Simulation summary

crystal  case  method  remark  O 1s binding energy shift in the initial-state approximation, relative to the O mean in the pristine film [eV]  initial-state contribution to the O 1s binding energy shift, referenced to the same atom with no defect present [eV]
low-density a-InGaZnO4 (ρ = 5.53 g/cm³)  O atom (bonded to 2 Ga and 1 Zn; 3.46 Å from the defect) at interstitial H (charge +1; as a hydroxyl; nearest metals Ga at 2.4 Å, In at 2.7 Å, Ga at 2.8 Å, Zn at 2.9 Å and Ga at 2.9 Å)  r²SCAN  not checked against measurements; a learned potential made the glass; without the cell's charged background, about 0.2 eV higher per unit of positive charge; with the core hole its sign may differ  0.37  0.07